DFT results

Within DFT (LDA), Si5C3Ge2 [I-4m2] (+3.6% uniaxial strain along [001], other dimensions held) is found to have a density of states within about 0.2 eV of the Fermi level of 0.243 states/eV per atom.
HfNbCN [R3m] (-0.5% uniaxial strain along [0001]) was studied in DFT-PBE, where its density of states within about 0.2 eV of the Fermi level equals 0.339 states/eV per atom, its mean Fermi velocity equals 6.542 10⁵ m/s, its energy relative to the unstrained cell equals 0.333 meV/atom and its uniaxial stress, positive in tension equals -1.756 GPa.
Within DFT-PBE, gamma-TiAl [P4/mmm] (at 3 GPa) is found to have a density of states within about 0.2 eV of the Fermi level of 0.900 states/eV per atom, a mean Fermi velocity of 3.689 10⁵ m/s, a Drude plasma energy (mean over directions) of 4.887 eV, a Drude plasma energy (in the basal plane) of 5.056 eV, a Drude plasma energy (along c) of 4.530 eV and a resistivity times mean free path, ρλ (mean over directions) of 8.761 10⁻¹⁶ Ω m².
IrRu2Co [P-6m2] was studied in LAK, where its density of states within about 0.2 eV of the Fermi level equals 0.811 states/eV per atom, its spin polarisation near the Fermi level equals -2.35 % and its largest spin moment on one atom equals 1.949 μB.
TaNb3N4 [Pm] (-0.5% uniaxial strain along [010]) was studied in DFT (LDA), where its density of states within about 0.2 eV of the Fermi level equals 0.297 states/eV per atom.
Sr3Sc3In2C2 [P-4m2] was studied in rSCAN, where its density of states within about 0.2 eV of the Fermi level equals 0.867 states/eV per atom.
FePd [Pm-3m] was studied in DFT-PBE (remark: not the ground state), where its density of states within about 0.2 eV of the Fermi level equals 1.426 states/eV per atom, its mean Fermi velocity equals 2.813 10⁵ m/s, its spin polarisation near the Fermi level equals -82.25 %, its largest spin moment on one atom equals 3.124 μB and its energy relative to the CuPt type structure equals 47.20 meV/atom. As measured, FePd (CuAu type, P4/mmm) has an ordered moment of 2.9 μB (for Fe, ordered state).
Within DFT-r2SCAN, BiFeO3 [R3m] (at 2.5 GPa) is found to have a density of states within about 0.2 eV of the Fermi level of 0.375 states/eV per atom and a spin polarisation near the Fermi level of -45.88 %.